Relaxed structures from a DFT study of these cases:
- a Si dangling bond (backed by two C and one N) with P in place of the Si near the interface of nitrided SiO2 on 4H-SiC(11-20)
- a Si dangling bond (backed by two C and one N) near the interface of nitrided SiO2 on 4H-SiC(11-20)

They can include metastable forms and reference structures, such as a clean host or a free molecule. Learned potentials proposed many of the starting structures, and made any amorphous part.

A periodic cell (C68H3N12O60PSi106, charge -1, net moment 1 μB), relaxed in r2SCAN:
250
Lattice="10.6618 0 0 0 10.0772 0 0.2082 1.0451 27.3764" pbc="T T T"
C 2.919 2.005 0.547
P 0.516 2.985 0.493
Si 2.678 0.176 0.592
Si 8.006 0.405 0.739
Si 9.895 5.405 0.694
Si 6.182 7.816 0.714
C 6.294 9.689 0.706
Si 6.278 2.856 0.778
Si 4.577 5.266 0.774
Si 0.915 7.848 0.776
N 1.017 9.606 0.844
N 7.852 2.145 0.923
N 6.21 4.611 0.912
N 0.812 4.689 0.877
N 4.614 7.025 0.906
N 9.978 7.166 0.904
Si 0.089 0.26 2.147
C 0.031 2.159 2.145
C 8.903 4.688 2.148
C 3.62 9.63 2.148
Si 5.365 0.269 2.201
Si 3.578 2.704 2.152
Si 8.916 2.797 2.162
C 3.57 4.621 2.214
Si 1.811 5.257 2.197
Si 7.146 5.293 2.214
C 1.863 7.145 2.219
C 7.191 7.182 2.16
Si 3.637 7.741 2.211
Si 8.967 7.817 2.186
C 8.965 9.715 2.163
C 5.366 2.15 2.256
Si 2.718 0.213 3.702
Si 8.068 0.262 3.733
C 2.701 2.111 3.719
Si 0.93 2.752 3.705
Si 9.812 5.289 3.725
Si 0.951 7.797 3.746
Si 6.287 7.801 3.733
C 0.934 9.692 3.736
C 6.286 9.693 3.734
C 8.063 2.159 3.759
Si 6.275 2.766 3.762
C 0.928 4.644 3.752
C 6.272 4.661 3.773
Si 4.481 5.258 3.754
C 4.51 7.161 3.771
C 9.824 7.19 3.756
Si 0.06 0.244 5.274
Si 5.391 0.241 5.269
C 0.054 2.136 5.274
C 5.379 2.134 5.295
Si 3.597 2.746 5.26
Si 8.941 2.764 5.282
C 3.595 4.637 5.294
C 8.935 4.654 5.282
Si 1.821 5.271 5.278
Si 7.159 5.284 5.289
C 1.835 7.171 5.289
C 7.171 7.179 5.281
Si 3.615 7.794 5.285
Si 8.945 7.805 5.284
C 3.612 9.683 5.27
C 8.943 9.693 5.282
C 2.715 2.132 6.821
C 8.048 2.14 6.833
Si 0.939 2.756 6.809
Si 6.269 2.761 6.819
C 0.938 4.646 6.827
C 6.27 4.65 6.833
Si 4.491 5.275 6.819
Si 9.827 5.281 6.815
C 4.5 7.172 6.832
C 9.832 7.176 6.826
Si 0.947 7.798 6.816
Si 6.277 7.8 6.811
C 0.945 9.686 6.828
C 6.276 9.688 6.817
Si 2.721 10.316 6.809
Si 8.053 10.323 6.814
Si 5.386 10.321 8.346
C 5.379 2.138 8.36
C 10.713 2.134 8.361
Si 3.602 2.758 8.358
Si 8.935 2.759 8.364
C 3.604 4.648 8.365
C 8.936 4.648 8.363
Si 1.827 5.278 8.355
Si 7.161 5.282 8.358
C 1.837 7.173 8.357
C 7.168 7.176 8.351
Si 3.613 7.799 8.361
Si 8.945 7.799 8.353
C 3.608 9.689 8.363
C 8.943 9.688 8.362
Si 10.719 10.318 8.365
C 2.711 2.136 9.915
C 8.042 2.137 9.914
Si 0.931 2.754 9.899
Si 6.264 2.763 9.889
C 0.937 4.644 9.899
C 6.271 4.652 9.902
Si 4.496 5.281 9.893
Si 9.822 5.275 9.897
C 4.508 7.178 9.907
C 9.838 7.171 9.892
Si 0.955 7.795 9.888
Si 6.285 7.801 9.882
C 0.946 9.685 9.924
C 6.277 9.689 9.883
Si 2.723 10.316 9.905
Si 8.056 10.319 9.896
C 5.381 2.149 11.426
C 10.703 2.13 11.443
C 8.923 4.641 11.449
C 3.618 4.658 11.437
Si 1.831 5.268 11.426
Si 7.15 5.286 11.435
C 1.848 7.175 11.417
C 7.177 7.183 11.418
Si 3.63 7.8 11.446
Si 8.965 7.8 11.423
C 8.94 9.692 11.444
Si 5.398 10.324 11.41
Si 8.919 2.747 11.46
Si 3.591 2.765 11.453
C 3.61 9.697 11.458
Si 10.717 10.309 11.472
C 2.665 2.145 13.041
C 8.018 2.127 13.044
Si 0.889 2.722 13.009
Si 6.249 2.772 12.979
C 0.93 4.626 12.978
C 6.265 4.662 13.018
Si 4.48 5.29 12.995
Si 9.843 5.284 12.957
C 4.553 7.173 13.018
C 9.888 7.171 12.959
Si 0.995 7.789 12.971
Si 6.319 7.798 12.973
C 6.293 9.693 12.953
Si 2.705 10.338 13.003
Si 8.07 10.299 13.008
C 0.951 9.678 13.08
N 2.012 7.107 14.241
N 10.574 2.006 14.328
N 5.223 2.144 14.261
N 3.491 4.627 14.315
N 7.322 7.14 14.278
Si 1.88 5.371 14.409
Si 8.937 7.818 14.435
N 9.009 9.58 14.351
Si 5.347 10.457 14.369
Si 8.99 2.766 14.537
Si 3.64 2.875 14.468
C 8.996 4.67 14.549
Si 7.239 5.381 14.464
Si 3.588 7.822 14.479
C 3.65 9.688 14.483
Si 10.598 10.33 14.563
H 3.14 10.044 15.389
O 6.346 10.115 15.583
O 0.918 5.156 15.731
O 9.643 7.113 15.749
H 8.413 2.273 15.807
O 6.457 4.932 15.809
Si 9.978 5.501 15.917
O 4.177 7.324 15.912
O 3.139 2.525 15.999
O 0.44 9.9 16.084
O 4.148 4.684 17.131
Si 5.732 5.05 17.229
Si 6.394 10.019 17.164
Si 3.328 3.322 17.416
O 9.541 5.06 17.413
Si 4.634 7.598 17.434
O 5.137 9.121 17.629
O 7.776 9.343 17.588
Si 0.53 9.975 17.718
O 6.408 1.417 17.772
O 5.836 6.566 17.768
O 0.393 1.446 18.129
O 1.896 3.579 18.09
O 6.4 4 18.252
O 1.953 9.432 18.265
O 4.215 2.502 18.508
O 3.424 7.338 18.472
O 10.077 9.15 18.573
Si 5.824 2.565 18.717
Si 0.942 2.661 19.026
Si 9.872 5.024 18.996
Si 8.523 9.284 19.014
O 0.435 6.04 19.328
Si 2.741 8.513 19.349
O 10.313 3.535 19.445
O 7.883 8.019 19.785
O 8.613 5.493 19.908
O 8.256 10.588 19.948
O 3.935 9.329 20.061
O 6.299 2.328 20.224
O 1.804 2.158 20.289
O 1.78 7.911 20.505
Si 0.655 6.788 20.757
Si 8.425 6.868 20.771
Si 7.2 1.207 20.974
O 9.892 7.412 21.226
Si 4.547 9.786 21.485
O 6.135 10.15 21.46
O 3.739 1.052 21.843
Si 2.336 1.839 21.773
O 1.028 5.719 21.916
O 7.447 6.64 22.022
O 8.055 1.97 22.118
O 1.169 0.963 22.482
O 4.276 8.583 22.524
O 2.624 3.172 22.643
O 9.693 4.111 22.652
O 7.006 4.229 22.912
Si 8.326 3.285 23.043
Si 0.184 5.154 23.192
Si 6.823 5.801 23.281
O 5.284 6.306 23.521
Si 4.9 7.872 23.838
O 10.161 6.365 23.981
O 6.334 8.554 24.066
Si 1.006 10.845 24.086
Si 2.323 3.393 24.23
O 1.216 4.557 24.267
O 10.11 10.741 24.427
O 1.876 9.576 24.53
O 8.565 2.802 24.572
O 7.665 5.998 24.651
O 1.637 2.058 24.828
O 8.845 8.288 24.975
O 7.531 10.547 24.997
O 3.638 3.721 25.079
Si 9.065 6.693 25.106
O 3.945 8.168 25.114
Si 8.873 1.346 25.2
Si 7.396 8.959 25.189
Si 2.815 9.139 25.779
Si 4.082 3.935 26.632
O 9.467 6.209 26.582
O 6.907 8.411 26.62
O 3.398 10.427 26.614
O 9.149 1.307 26.78
O 5.688 3.512 26.775
O 4.123 5.583 26.845
O 1.84 8.34 26.792
H 5.963 11.094 27.197

A periodic cell (C68H3N12O60PSi106, charge +1, net moment 1 μB), relaxed in r2SCAN:
250
Lattice="10.6618 0 0 0 10.0772 0 0.2082 1.0451 27.3764" pbc="T T T"
Si 2.614 0.145 0.597
C 2.664 2.166 0.581
Si 8.011 0.404 0.709
P 0.968 2.886 0.714
Si 9.919 5.366 0.667
Si 6.197 7.822 0.703
C 6.298 9.695 0.692
Si 6.246 2.86 0.776
Si 4.587 5.305 0.774
Si 0.937 7.821 0.756
N 0.992 9.587 0.839
N 7.835 2.158 0.896
N 0.883 4.57 0.868
N 6.202 4.611 0.888
N 4.62 7.049 0.908
N 10.018 7.104 0.894
C 0.054 2.135 2.095
C 8.93 4.666 2.115
C 7.204 7.176 2.145
C 3.609 9.671 2.121
C 8.96 9.704 2.144
Si 0.073 0.212 2.159
Si 5.374 0.265 2.193
C 5.337 2.149 2.24
Si 3.59 2.769 2.241
Si 8.88 2.788 2.161
C 3.591 4.652 2.224
Si 1.844 5.28 2.235
Si 7.155 5.291 2.192
C 1.872 7.15 2.213
Si 3.647 7.759 2.208
Si 8.979 7.793 2.175
Si 2.719 0.222 3.715
Si 8.067 0.246 3.731
C 2.691 2.124 3.732
C 8.07 2.152 3.737
C 0.931 4.649 3.743
Si 9.814 5.29 3.729
C 9.828 7.188 3.743
Si 6.299 7.805 3.733
C 0.935 9.695 3.73
C 6.283 9.697 3.72
Si 0.935 2.769 3.754
Si 6.269 2.773 3.764
C 6.287 4.666 3.754
Si 4.502 5.288 3.774
C 4.516 7.186 3.764
Si 0.953 7.796 3.755
Si 0.056 0.239 5.285
Si 5.394 0.244 5.274
C 0.044 2.136 5.266
C 5.383 2.14 5.284
Si 3.605 2.76 5.291
Si 8.933 2.768 5.29
C 3.604 4.649 5.289
C 8.938 4.656 5.268
Si 1.829 5.284 5.297
Si 7.163 5.29 5.294
C 1.839 7.179 5.283
C 7.173 7.183 5.272
Si 3.62 7.805 5.295
Si 8.946 7.805 5.288
C 3.612 9.693 5.26
C 8.942 9.693 5.271
C 2.715 2.139 6.82
C 8.047 2.143 6.822
Si 0.941 2.764 6.824
Si 6.27 2.768 6.829
C 0.939 4.651 6.819
C 6.273 4.656 6.823
Si 4.496 5.285 6.835
Si 9.827 5.287 6.822
C 4.502 7.18 6.826
C 9.834 7.18 6.817
Si 0.947 7.803 6.826
Si 6.279 7.805 6.818
C 0.945 9.692 6.821
C 6.275 9.693 6.808
Si 2.721 10.322 6.819
Si 8.052 10.324 6.821
C 7.169 7.181 8.344
C 5.38 2.143 8.352
C 10.712 2.138 8.353
Si 3.604 2.765 8.373
Si 8.935 2.764 8.371
C 3.605 4.654 8.361
C 8.937 4.652 8.354
Si 1.829 5.284 8.366
Si 7.163 5.288 8.365
C 1.837 7.179 8.351
Si 3.613 7.805 8.37
Si 8.945 7.803 8.36
C 3.608 9.694 8.356
C 8.943 9.692 8.354
Si 5.386 10.326 8.353
Si 10.718 10.321 8.374
C 2.711 2.14 9.911
C 8.043 2.141 9.906
Si 0.932 2.759 9.907
Si 6.266 2.769 9.895
C 0.937 4.648 9.894
C 6.272 4.657 9.895
Si 4.498 5.287 9.902
Si 9.822 5.28 9.903
C 4.508 7.184 9.902
C 9.838 7.176 9.886
Si 0.954 7.8 9.895
Si 6.285 7.807 9.888
C 0.946 9.69 9.918
C 6.277 9.694 9.877
Si 2.722 10.322 9.913
Si 8.055 10.324 9.902
C 10.704 2.134 11.438
C 5.381 2.153 11.421
C 8.923 4.646 11.443
C 3.618 4.662 11.434
Si 1.832 5.273 11.432
Si 7.15 5.291 11.44
C 1.848 7.179 11.412
C 7.177 7.188 11.413
Si 8.964 7.804 11.428
C 8.94 9.696 11.439
Si 5.398 10.329 11.416
Si 3.592 2.77 11.46
Si 8.919 2.751 11.465
Si 3.629 7.804 11.452
C 3.611 9.701 11.453
Si 10.717 10.313 11.478
C 2.666 2.15 13.037
C 8.019 2.131 13.038
Si 0.891 2.726 13.013
Si 6.251 2.776 12.982
C 0.93 4.63 12.974
C 6.265 4.666 13.013
Si 4.48 5.295 13
Si 9.843 5.288 12.96
C 4.552 7.178 13.014
C 9.887 7.176 12.955
Si 0.994 7.793 12.974
Si 6.317 7.803 12.977
C 6.292 9.697 12.95
Si 2.705 10.342 13.008
Si 8.069 10.303 13.012
C 0.95 9.682 13.075
N 2.013 7.11 14.236
N 10.574 2.008 14.322
N 5.223 2.146 14.255
N 3.49 4.63 14.31
N 7.322 7.142 14.273
N 9.009 9.584 14.345
Si 1.881 5.375 14.413
Si 8.935 7.822 14.439
Si 5.347 10.46 14.375
Si 8.99 2.77 14.539
Si 3.643 2.878 14.473
C 8.996 4.673 14.543
Si 7.239 5.383 14.466
Si 3.588 7.826 14.482
C 3.649 9.692 14.482
Si 10.598 10.333 14.565
H 3.139 10.047 15.388
O 6.35 10.115 15.581
O 0.916 5.156 15.728
O 9.643 7.114 15.746
H 8.408 2.272 15.804
O 6.454 4.928 15.803
Si 9.976 5.502 15.917
O 4.18 7.319 15.906
O 3.141 2.523 15.997
O 0.442 9.894 16.077
O 4.151 4.681 17.128
Si 5.735 5.047 17.228
Si 6.395 10.012 17.164
Si 3.332 3.319 17.417
O 9.53 5.051 17.406
Si 4.638 7.593 17.431
O 5.133 9.118 17.624
O 7.773 9.326 17.586
Si 0.529 9.966 17.712
O 6.415 1.408 17.776
O 5.842 6.563 17.764
O 0.384 1.438 18.119
O 1.895 3.573 18.083
O 6.407 3.996 18.247
O 1.955 9.43 18.26
O 4.219 2.499 18.508
O 3.426 7.33 18.466
O 10.08 9.135 18.568
Si 5.828 2.562 18.712
Si 0.936 2.655 19.007
Si 9.864 5.013 18.986
Si 8.526 9.272 19.007
O 0.427 6.035 19.31
Si 2.741 8.504 19.336
O 10.313 3.529 19.444
O 7.887 8.016 19.797
O 8.609 5.48 19.909
O 8.265 10.58 19.94
O 3.933 9.317 20.062
O 6.304 2.326 20.223
O 1.803 2.144 20.272
O 1.782 7.904 20.499
Si 0.658 6.779 20.733
Si 8.43 6.855 20.766
Si 7.204 1.197 20.954
O 9.898 7.386 21.236
Si 4.556 9.781 21.47
O 6.141 10.143 21.456
Si 2.342 1.824 21.742
O 3.739 1.038 21.852
O 1.041 5.699 21.892
O 7.463 6.619 22.035
O 8.051 1.949 22.121
O 1.168 0.964 22.474
O 4.303 8.586 22.537
O 2.622 3.16 22.628
O 9.669 4.115 22.632
O 6.992 4.208 22.945
Si 8.318 3.269 23.024
Si 10.832 5.151 23.143
Si 6.837 5.787 23.286
O 5.303 6.303 23.564
Si 4.95 7.884 23.829
O 10.176 6.371 23.954
O 6.407 8.527 24.049
Si 1.013 10.833 24.064
Si 2.277 3.384 24.186
O 1.165 4.533 24.256
O 10.128 10.695 24.44
O 1.906 9.581 24.527
O 8.586 2.783 24.559
O 7.688 5.974 24.67
O 1.625 2.052 24.834
O 7.56 10.517 25.043
O 3.558 3.756 25.093
Si 9.098 6.647 25.097
O 4.027 8.231 25.137
O 8.893 8.247 25.08
Si 8.896 1.332 25.183
Si 7.436 8.925 25.197
Si 2.858 9.167 25.756
Si 4.012 4.036 26.6
O 9.564 6.084 26.56
O 6.897 8.388 26.622
O 3.385 10.496 26.614
O 9.183 1.343 26.776
O 5.537 3.477 26.848
O 4.082 5.651 26.849
O 1.907 8.351 26.793
H 5.968 11.08 27.174

A periodic cell (C68H3N12O60PSi106, charge +2), relaxed in r2SCAN:
250
Lattice="10.6618 0 0 0 10.0772 0 0.2082 1.0451 27.3764" pbc="T T T"
C 2.635 2.159 0.549
Si 2.609 0.115 0.589
Si 8.012 0.403 0.695
Si 9.894 5.362 0.662
Si 0.937 7.806 0.743
Si 6.2 7.824 0.695
C 6.298 9.699 0.685
Si 6.244 2.866 0.766
Si 4.591 5.316 0.767
N 0.989 9.571 0.832
N 7.829 2.161 0.893
P 1.054 2.903 0.859
N 0.885 4.538 0.866
N 6.201 4.614 0.885
N 4.622 7.054 0.909
N 10.02 7.091 0.893
Si 0.072 0.187 2.149
C 0.044 2.119 2.052
C 8.928 4.666 2.116
C 7.204 7.179 2.143
C 3.607 9.676 2.118
C 8.958 9.705 2.136
Si 5.376 0.262 2.187
C 5.337 2.149 2.232
Si 8.857 2.797 2.159
C 3.596 4.659 2.225
Si 7.15 5.297 2.191
C 1.874 7.154 2.21
Si 3.652 7.762 2.207
Si 8.978 7.791 2.173
Si 3.614 2.792 2.277
Si 1.863 5.3 2.253
Si 2.721 0.219 3.716
Si 8.066 0.245 3.729
C 2.692 2.126 3.731
C 8.071 2.153 3.733
C 0.93 4.654 3.737
Si 9.807 5.297 3.733
C 9.828 7.191 3.74
Si 6.302 7.81 3.734
C 0.935 9.7 3.725
C 6.282 9.702 3.716
Si 0.957 2.79 3.796
Si 6.27 2.779 3.769
C 6.288 4.669 3.753
Si 4.51 5.299 3.783
C 4.516 7.193 3.763
Si 0.951 7.798 3.757
Si 0.053 0.236 5.286
Si 5.395 0.245 5.276
C 5.385 2.143 5.281
C 10.7 2.135 5.261
Si 3.614 2.767 5.308
Si 8.925 2.774 5.295
C 3.604 4.653 5.287
C 8.938 4.659 5.267
Si 1.833 5.297 5.308
Si 7.163 5.296 5.299
C 1.839 7.185 5.281
C 7.172 7.188 5.27
Si 3.622 7.81 5.3
Si 8.945 7.808 5.291
C 3.611 9.698 5.258
C 8.941 9.697 5.267
C 2.714 2.142 6.818
C 8.047 2.146 6.82
Si 0.946 2.773 6.835
Si 6.271 2.773 6.835
C 0.938 4.655 6.816
C 6.273 4.66 6.821
Si 4.499 5.292 6.843
Si 9.825 5.293 6.827
C 4.501 7.185 6.825
C 9.833 7.184 6.815
Si 0.945 7.807 6.831
Si 6.279 7.81 6.822
C 0.944 9.697 6.817
C 6.275 9.697 6.806
Si 2.72 10.324 6.824
Si 8.051 10.327 6.824
C 10.71 2.141 8.349
C 1.837 7.183 8.349
C 7.168 7.185 8.343
C 5.379 2.146 8.35
Si 3.606 2.77 8.381
Si 8.933 2.769 8.376
C 3.604 4.657 8.359
C 8.936 4.656 8.353
Si 1.83 5.291 8.373
Si 7.162 5.293 8.37
Si 3.612 7.809 8.374
Si 8.943 7.807 8.364
C 3.607 9.699 8.354
C 8.941 9.696 8.352
Si 5.386 10.329 8.357
Si 10.716 10.323 8.377
C 2.71 2.144 9.909
C 8.042 2.144 9.904
Si 0.933 2.765 9.912
Si 6.265 2.773 9.9
C 0.935 4.651 9.892
C 6.271 4.661 9.893
Si 4.498 5.292 9.908
Si 9.82 5.285 9.909
C 4.507 7.188 9.9
C 9.836 7.179 9.885
Si 0.952 7.804 9.899
Si 6.284 7.811 9.893
C 0.945 9.694 9.916
C 6.276 9.698 9.876
Si 2.721 10.325 9.917
Si 8.054 10.327 9.906
C 10.702 2.137 11.436
C 5.38 2.156 11.419
C 8.921 4.649 11.442
C 3.615 4.665 11.432
Si 1.831 5.277 11.438
Si 7.149 5.296 11.445
C 1.847 7.183 11.411
C 7.175 7.191 11.413
Si 8.962 7.808 11.432
C 8.938 9.7 11.438
Si 5.397 10.332 11.419
Si 3.592 2.774 11.466
Si 8.918 2.755 11.469
Si 3.628 7.808 11.456
C 3.609 9.704 11.452
Si 10.715 10.316 11.482
C 8.018 2.134 13.038
C 2.665 2.153 13.036
Si 0.89 2.73 13.017
Si 6.25 2.78 12.986
C 0.928 4.633 12.973
C 6.263 4.669 13.012
Si 4.48 5.3 13.005
Si 9.841 5.292 12.965
C 4.549 7.182 13.012
C 9.884 7.179 12.955
Si 0.991 7.797 12.977
Si 6.315 7.806 12.981
C 6.29 9.701 12.95
Si 2.703 10.345 13.011
Si 8.067 10.307 13.016
C 0.948 9.685 13.072
N 2.011 7.113 14.234
N 10.571 2.011 14.319
N 5.221 2.149 14.253
N 3.487 4.632 14.308
N 7.32 7.145 14.272
N 9.008 9.586 14.344
Si 1.879 5.379 14.417
Si 8.932 7.825 14.443
Si 5.346 10.462 14.379
Si 8.989 2.774 14.543
Si 3.642 2.881 14.478
C 8.994 4.676 14.544
Si 7.237 5.386 14.471
Si 3.586 7.829 14.486
C 3.647 9.695 14.483
Si 10.597 10.335 14.568
H 3.138 10.05 15.39
O 6.352 10.117 15.58
O 0.913 5.158 15.727
O 9.642 7.116 15.746
H 8.406 2.272 15.805
O 6.449 4.926 15.8
Si 9.974 5.505 15.922
O 4.181 7.315 15.902
O 3.139 2.522 15.997
O 0.444 9.889 16.072
O 4.15 4.678 17.125
Si 5.734 5.045 17.231
Si 6.393 10.009 17.165
Si 3.331 3.318 17.421
O 9.526 5.049 17.406
Si 4.637 7.59 17.43
O 5.128 9.117 17.617
O 7.77 9.318 17.584
Si 0.529 9.961 17.71
O 6.415 1.405 17.777
O 5.842 6.562 17.761
O 0.379 1.434 18.109
O 1.892 3.57 18.081
O 6.407 3.993 18.246
O 1.955 9.429 18.259
O 4.219 2.498 18.51
O 3.424 7.325 18.461
O 10.08 9.128 18.562
Si 5.828 2.56 18.712
Si 0.93 2.648 19
Si 9.861 5.006 18.987
Si 8.527 9.266 19.003
O 0.425 6.027 19.31
Si 2.739 8.499 19.332
O 10.309 3.521 19.443
O 7.891 8.012 19.799
O 8.607 5.472 19.911
O 8.267 10.575 19.936
O 3.934 9.311 20.059
O 6.305 2.323 20.224
O 1.798 2.13 20.263
O 1.782 7.899 20.497
Si 0.661 6.773 20.73
Si 8.432 6.85 20.764
Si 7.205 1.19 20.948
O 9.901 7.373 21.242
Si 4.559 9.776 21.463
O 6.143 10.138 21.455
Si 2.341 1.814 21.728
O 3.737 1.03 21.854
O 1.05 5.693 21.892
O 7.467 6.614 22.039
O 8.053 1.937 22.121
O 1.167 0.959 22.471
O 4.305 8.583 22.536
O 2.617 3.152 22.617
O 9.666 4.113 22.629
O 6.99 4.198 22.947
Si 8.318 3.261 23.014
Si 10.833 5.145 23.134
Si 6.839 5.778 23.28
O 5.308 6.295 23.57
Si 4.957 7.877 23.819
O 10.187 6.365 23.956
O 6.414 8.522 24.049
Si 1.016 10.824 24.057
Si 2.269 3.373 24.169
O 1.155 4.517 24.258
O 10.133 10.683 24.447
O 1.903 9.568 24.526
O 8.59 2.778 24.555
O 7.689 5.964 24.671
O 1.634 2.039 24.835
O 3.55 3.756 25.084
Si 9.101 6.635 25.085
O 4.037 8.22 25.137
O 8.9 8.236 25.096
O 7.566 10.509 25.062
Si 8.9 1.329 25.175
Si 7.442 8.916 25.195
Si 2.862 9.15 25.741
Si 4.017 4.056 26.572
O 9.571 6.062 26.556
O 6.898 8.379 26.623
O 3.385 10.482 26.613
O 9.193 1.357 26.773
O 5.526 3.482 26.846
O 1.917 8.333 26.792
O 4.071 5.661 26.852
H 5.969 11.078 27.164
